Calculated properties

crystal	symmetry	system	theory	remark	maximum zone-center phonon frequency (no LO-TO splitting) [cm^-1]
Ir4P4Te3S	#146	-3% (0001) biaxial strain	HISS	without LO-TO splitting	457
Ta2WVC4	#25	-	GGA-PBEsol	without LO-TO splitting	732
Co4AlIn2Ge	#47	+4.5% (001) biaxial strain	GGA-PBEsol	without LO-TO splitting	281
Al4Ga	I4/m	-	MACE-MPA-0 (machine-learned potential)	without LO-TO splitting	236
SrCaNBr	#166	-	GGA-PBEsol	without LO-TO splitting	464
BaNiBr6	#166	-	r²SCAN	without LO-TO splitting	262
Sr3BN3	#123	-	GGA-PBEsol	without LO-TO splitting	1669
In2Ga3NAs4	#160	-	GGA-PBEsol	without LO-TO splitting	564